{"formula": "TiMoN2", "sg": "Pmmn", "xc": "DFT-r2SCAN", "formation energy from the elements [eV/atom]": -1.2}
{"formula": "Cd3ZnTe4", "sg": "I-42m", "xc": "r2SCAN+rVV10", "formation energy from the elements [eV/atom]": -0.5}